Calculated properties

With PBEsol, we obtain for wurtzite-structure Al0.83Sc0.17N with 33.3% of its cation sites occupied by Ga (zero stress, single Al24Ga16Sc8N48 SQS, monodomain state) (remark: not checked against measurements) an elastic constant C11 of 317 GPa, an elastic constant C12 of 138 GPa, an elastic constant C13 of 117 GPa, an elastic constant C33 of 285 GPa and an elastic constant C44 of 90 GPa.